tetragonal Ag2BeBr4 [I-42m, #121] was studied in r2SCAN, where its mean atomic volume equals 29.5 Å³/atom.

Within r2SCAN, HfZr2SiO8 [I-42m] (remark: without LO-TO splitting) is found to have a highest optical phonon frequency at Γ of 850 cm^-1.

Zr<sub>2</sub>GaSb<sub>3</sub> [P-4m2, No. 115] was studied in OFR2, where its enthalpy of formation equals -0.65 eV atom⁻¹.

LiAgCdSiSe3Te [P1] was studied in PBEsol, where its direction-averaged hole mass m<sub>h</sub> (harmonic mean) equals 0.821 m_0, its G<sub>Hill</sub> equals 14.78 GPa, its Hill Young's modulus E<sub>H</sub> equals 39.65 GPa, its frequency of the highest optical mode at Γ in the computed cell equals 410.4 cm^-1, its formation energy referenced to the Cm phases of Ag<sub>2</sub>CdSiSe<sub>3</sub>Te and Li<sub>2</sub>CdSiSe<sub>3</sub>Te equals -3.517 meV/atom and its Poisson's ratio (Voigt–Reuss–Hill average) equals 0.342.

Within MS-PBEl, Hf<sub>3</sub>NbC<sub>4</sub> [Pm-3m, No. 221] (keeping the Hf<sub>3</sub>ZrC<sub>4</sub> lattice) is found to have a D(E) averaged from about 0.2 eV below to about 0.2 eV above E<sub>F</sub> of 0.195 states/eV per atom.

Within rev-vdW-DF2, HgPb<sub>2</sub>Cl<sub>4</sub> [C2/m, No. 12] is found to have an incompressibility of 9 GPa.

Within PBEsol+D3(BJ), LaAg<sub>4</sub>In [Cmmm, No. 65] is found to have a D(E) averaged from about 0.2 eV below to about 0.2 eV above E<sub>F</sub> of 0.496 states/eV per atom.

Within r2SCAN, VAu<sub>4</sub> [I4/mmm, No. 139] (ε<sub>biax</sub> = +1.5% in the (001) plane) (remark: without LO-TO splitting) is found to have a highest optical phonon frequency at Γ of 243 cm^-1.